Computed values

Task: estimate the r2SCAN + T-matrix and Boltzmann transport result for a Sc-on-In substitution in rhombohedral IGZO [R3m, no. 160] (single-mode relaxation time approximation, ordered lattice, neutral defects, n_def = 1e20 cm⁻³, T = 300 K) (remark: this method missed its lab check; the real, disordered material conducts heat much less well).
Answer: phonon MFP Λ at κ_cum/κ_L = 50% 160 nm